Computed values

With r2SCAN on HSE06 geometries, we obtain for the Cu_Zn–Na_Zn complex in ZnO (charge -1, spin 1/2, about Cs symmetry, nucleus: Zn with 4 O at 1.92 to 1.98 Å, 3.2 Å from the atom with the most spin, mean of 2 alike) a C_Q(⁶⁷Zn) of -8.83 MHz and a Voronoi spin population of the atom of 0.003 electrons.